{"compound": "ordered Mg0.25Cd0.5Zn0.25O", "space_group": "P3m1, #156", "method": "SevenNet-l3i5 (machine-learned potential)", "remark": "without LO-TO splitting", "top optical phonon [cm⁻¹]": 563}
{"compound": "Sr4Ca3Ni3", "space_group": "P63mc", "method": "PBE", "energy of formation [eV per atom]": -0.01}
{"compound": "10H-SiC", "space_group": "P3m1", "system": "+1.2% uniaxial strain along [1-100]", "method": "r2SCAN", "mean transverse strain [%]": -0.155}
{"compound": "LiRb2SbI6", "space_group": "Fm-3m, #225", "method": "PBEsol", "mean electron mass [electron masses]": 0.33}
{"compound": "WMg2B6", "space_group": "P6/mmm, #191", "system": "+2% (0001) biaxial strain", "method": "PBEsol", "strain normal to the (0001) plane [%]": -0.556}
{"compound": "ordered InP0.5Sb0.5", "space_group": "P3m1, #156", "system": "pressurized to 1 GPa", "method": "LDA", "density of states within about 0.2 eV of the Fermi level [states/eV per atom]": 0.053}
{"compound": "AlTaTiC", "space_group": "P-3m1, #164", "system": "P-3m1 site ordering, fraction of unlike pairs = 17%", "method": "PBE", "volume [Å³ per atom]": 14.2}
{"compound": "CoPd3GeSi3", "space_group": "Pm", "system": "at 2 GPa", "method": "PET-MAD-S 1.6 (machine-learned potential)", "volume [Å³ per atom]": 14.0}
{"compound": "Al5C3N", "space_group": "P63/mmc, #194", "system": "-1% uniaxial deformation along [0001]", "method": "PBEsol", "static permittivity": 17.9}
{"compound": "Ca2SSe", "space_group": "P-6m2", "method": "PBE", "static permittivity": 8.4}
{"compound": "AuCs2AsCl6", "space_group": "Fm-3m, #225", "method": "PBEsol", "density [g/cm³]": 4.593, "mean distance to the nearest neighbour [Å]": 2.745, "lattice constant a [Å]": 10.28, "mean distance from the Cs site to its 12 nearest neighbours [Å]": 3.634}
{"compound": "Zn2MgO3", "space_group": "Cm, #8", "system": "Cm site ordering, fraction of unlike pairs = 50%", "method": "SevenNet-l3i5+D3(BJ) (machine-learned potential)", "volume [Å³ per atom]": 12.1}
{"compound": "SnNiAgO4", "space_group": "Imma, #74", "method": "PBE+U", "energy of formation [eV per atom]": -1.30}
{"compound": "YLuO3", "space_group": "R32", "method": "WC", "mean electron mass [electron masses]": 0.43}
{"compound": "LiPTeO6", "space_group": "Imma, #74", "method": "PBEsol", "lowest optical phonon at the zone centre (negative if imaginary) [cm⁻¹]": 143.1, "mean electronic relative permittivity": 3.710, "long-wavelength refractive index (mean over directions)": 1.926}
{"compound": "B2 FeCo", "system": "-3% uniaxial deformation along [110]", "expt.": "unstrained FeCo (Pm-3m): ordered moment 2.9 μB (for Fe, ordered alloy, neutron diffraction and magnetometer)", "method": "WC", "density of states within about 0.2 eV of the Fermi level [states/eV per atom]": 0.732, "mean Fermi velocity [10⁵ m/s]": 3.427, "spin polarisation near the Fermi level [%]": -61.34, "largest spin moment on one atom [μB]": 2.766}